Simulation summary

cyclo[C(CH)CHCHCHCH]* + O* → cyclo[C(C)CHCHCHCH]* + OH* on Ru(0001) | RPBE//rev-vdW-DF2 (remark: not checked against measurements) | reaction energy at infinite separation of the adsorbed species 0.44 eV